First-principles data

TPSS predicts that Mg₂AsBr (R-3m) has a calculated Eg of 0.88 eV.

r²SCAN predicts that HfSnSiGeO₈ (Imm2) has a calculated Eg of 2.70 eV.

GGA-PBE predicts that KYHf2O6 (Amm2) (at 15 GPa) has a calculated Eg of 4.02 eV.

PBE0 gives hexagonal tripotassium bismuthide (P6₃/mmc) a calculated Eg of 1.08 eV.